DFT results

We ran r2SCAN+D3(BJ)-ATM+SOC on the (100) surface plane of tetragonal Ga₂AgRhLa [P4/nmm, #129] (4.3 Å thick film) and found that its density of electronic states g(E) within roughly 0.2 eV on either side of the Fermi level is 0.476 states/eV per atom.

We ran BLYP on the (100) surface plane of monoclinic Ru₂V₅ [C2/m, #12] (9.3 Å thick film) and found that its density of electronic states g(E) within roughly 0.2 eV on either side of the Fermi level is 1.093 states/eV per atom.

We ran HSE06 on the (100) surface plane of monoclinic SnPt₅ [C2/m, #12] (8.3 Å thick film) and found that its density of electronic states g(E) within roughly 0.2 eV on either side of the Fermi level is 0.648 states/eV per atom.

When the (100) surface plane of tetragonal AuNiBaP [P4/nmm, #129] (7.7 Å thick film) is calculated with PBEsol, the density of electronic states g(E) within roughly 0.2 eV on either side of the Fermi level is 0.690 states/eV per atom.

We ran PBEsol on the (112̄0) surface plane of rhombohedral Al₄CoRh₂Ir [R3̄m, #166] (8.3 Å thick film) and found that its density of electronic states g(E) within roughly 0.2 eV on either side of the Fermi level is 0.635 states/eV per atom.

We ran r2SCAN on the (112̄0) surface plane of trigonal PdIrRu [P3m1, #156] (5.4 Å thick film) and found that its density of electronic states g(E) within roughly 0.2 eV on either side of the Fermi level is 1.277 states/eV per atom.

When the (010) surface of Ag6ZnGa5 [C2/m] (8.7 Å film) is calculated with PBEsol, the density of electronic states g(E) within roughly 0.2 eV on either side of the Fermi level is 0.352 states/eV per atom.

When the (001) surface plane of cubic ZnAu [P2₁3, #198] (5.0 Å thick film) is calculated with r2SCAN (remark: doubtful), the density of electronic states g(E) within roughly 0.2 eV on either side of the Fermi level is 0.364 states/eV per atom.

We ran HSE06 on the (001) surface plane of tetragonal WTa₂ [I4/mmm, #139] (14.6 Å thick film) and found that its density of electronic states g(E) within roughly 0.2 eV on either side of the Fermi level is 0.624 states/eV per atom.

When rutile-type ruthenia is calculated with LDA, the density of electronic states g(E) within roughly 0.2 eV on either side of the Fermi level is 0.616 states/eV per atom.

When tetragonal NbYSi [P4/nmm, #129] is calculated with r2SCAN+D3(BJ), the density of electronic states g(E) within roughly 0.2 eV on either side of the Fermi level is 0.975 states/eV per atom.

When the (10-10) surface of CaCu2Al [P63/mmc] (10.9 Å film) is calculated with r2SCAN (remark: doubtful), the density of electronic states g(E) within roughly 0.2 eV on either side of the Fermi level is 0.405 states/eV per atom.

We ran WC on the (100) surface plane of tetragonal Al₂AuZr₂ [P4/mbm, #127] (19.7 Å thick film) and found that its density of electronic states g(E) within roughly 0.2 eV on either side of the Fermi level is 0.521 states/eV per atom.

When cubic SnNiPtSc [F4̄3m, #216] is calculated with r2SCAN, the density of electronic states g(E) within roughly 0.2 eV on either side of the Fermi level is 0.549 states/eV per atom and the average Fermi velocity is 4.869 10⁵ m/s.

We ran r2SCAN on the (110) surface of NbNi [P4/mmm] (7.6 Å film) and found that its density of electronic states g(E) within roughly 0.2 eV on either side of the Fermi level is 1.317 states/eV per atom.

When the (0001) surface plane of rhombohedral Mo₂V₃Nb₂ [R3̄m, #166] (18.7 Å thick film) is calculated with optB88-vdW, the density of electronic states g(E) within roughly 0.2 eV on either side of the Fermi level is 1.205 states/eV per atom.

When orthorhombic AuPd₅ [Cmmm, #65] is calculated with r2SCAN+SOC, the density of electronic states g(E) within roughly 0.2 eV on either side of the Fermi level is 1.623 states/eV per atom.

We ran r2SCAN+SOC on the (101̄0) surface plane of hexagonal ZnRh₃La₂ [P6₃/mmc, #194] (4.8 Å thick film) and found that its density of electronic states g(E) within roughly 0.2 eV on either side of the Fermi level is 0.969 states/eV per atom.

We ran BEEF-vdW on the (110) surface plane of cubic Zn₂NiCo [Fm3̄m, #225] (6.0 Å thick film) and found that its density of electronic states g(E) within roughly 0.2 eV on either side of the Fermi level is 0.949 states/eV per atom, its spin polarization around the Fermi energy is -54.48 % and its largest local magnetic moment (spin contribution) is 1.125 μ_B.

We ran HSE06 on a (10-10) film of Ti6CuTe2 (about 12 Å thick (on the ordered crystal's own axes)) (remark: doubtful: the cells may be in different spin or electronic states, so their differences needn't come from the stated change) and found that its density of electronic states g(E) within roughly 0.2 eV on either side of the Fermi level is 0.757 states/eV per atom.

When the (101̄0) surface plane of hexagonal Al₃TiZr₂ [P6₃/mmc, #194] (4.7 Å thick film) is calculated with r2SCAN, the density of electronic states g(E) within roughly 0.2 eV on either side of the Fermi level is 1.208 states/eV per atom.

We ran PBEsol on the (100) surface plane of tetragonal Rh₂YAs₂ [P4/nmm, #129] (6.2 Å thick film) and found that its density of electronic states g(E) within roughly 0.2 eV on either side of the Fermi level is 0.814 states/eV per atom.

We ran r2SCAN on La3AlO [Cmcm] and found that its density of electronic states g(E) within roughly 0.2 eV on either side of the Fermi level is 0.838 states/eV per atom.

We ran BEEF-vdW on rhombohedral Ga₂CuPt₄La [R3̄m, #166] and found that its density of electronic states g(E) within roughly 0.2 eV on either side of the Fermi level is 0.410 states/eV per atom.